When a defect pair of substitutional In on the Hf site and substitutional Ta on the Hf site in monoclinic HfO<sub>2</sub> (No. 14) (charge +1, spin 1/2, about C1 symmetry, nucleus: Hf with 7 O at 2.04 to 2.23 Å, 2.23 Å from the atom with the most spin) is calculated with PBEsol on HSE06 geometries, the atomic spin population (Voronoi partitioning) is -0.009 electrons. We ran DD-PBE0 on HSE06 geometries on As on Si's site next to F on C's site in 4H-SiC (P63mc) (4H polytype, charge +1, spin 1/2, on the hexagonal site of Si and the quasi-cubic site of C, about C1 symmetry, nucleus: Si with 4 C at 1.88 to 1.89 Å, 2.94 Å from the atom with the most spin) and found that its atomic spin population (Voronoi partitioning) is 0.027 electrons.